Calculated properties

crystal, system, functional, remark, result
interstitial P in amorphous TiB2, "inserted into the largest voids, then relaxed, average over sites", PBEsol on r²SCAN geometries, "the same calculation in r2SCAN missed its lab check; a learned potential made the glass; the glass settled further at some sites; an estimate, as the glass settled further at some sites; single hops understate the barrier to diffusion", "dissolution energy at the saddle point of the lowest-barrier hop, relative to bulk P 1.47 eV"
an extra Ti atom in amorphous Ru50Zr50, "relaxed from the largest voids, mean over sites", r2SCAN, not checked against measurements; a learned potential made the glass; some hops end in hardly any well, "dissolution energy at the saddle point of the lowest-barrier hop, relative to bulk Ti 1.05 eV"
interstitial Na in amorphous Ni50Zr50, "inserted into the largest voids, then relaxed, average over sites", PBEsol on r²SCAN geometries, not checked against measurements; a learned potential made the glass; other atoms move most in some hops, "dissolution energy at the saddle point of the lowest-barrier hop, relative to bulk Na 3.24 eV"
interstitial Ge in amorphous Ni50Zr50, "inserted into the largest voids, then relaxed, average over sites", PBEsol on r²SCAN geometries, not checked against measurements; a learned potential made the glass; other atoms move most in some hops, "dissolution energy at the saddle point of the lowest-barrier hop, relative to bulk Ge -0.14 eV"
interstitial Au in amorphous Ni50Ta50, "inserted into the largest voids, then relaxed, average over sites", r2SCAN, not checked against measurements; a learned potential made the glass; other atoms move most in some hops, "dissolution energy at the saddle point of the lowest-barrier hop, relative to bulk Au 2.85 eV"
interstitial Sn in amorphous Ta2N, "inserted into the largest voids, then relaxed, average over sites", RPBE on r²SCAN geometries, "the same calculation in r2SCAN missed its lab check; a learned potential made the glass; an estimate, as the glass settled further at some sites; single hops understate the barrier to diffusion", "dissolution energy at the saddle point of the lowest-barrier hop, relative to bulk Sn 3.23 eV"
interstitial Y in amorphous Ni50Ta50, "inserted into the largest voids, then relaxed, average over sites", PBEsol on r²SCAN geometries, not checked against measurements; a learned potential made the glass; other atoms move most in some hops, "dissolution energy at the saddle point of the lowest-barrier hop, relative to bulk Y 3.44 eV"
interstitial Li in amorphous Ni50Zr50, "inserted into the largest voids, then relaxed, average over sites", r2SCAN, not checked against measurements; a learned potential made the glass; some hops end in hardly any well, "dissolution energy at the saddle point of the lowest-barrier hop, relative to bulk Li 1.50 eV"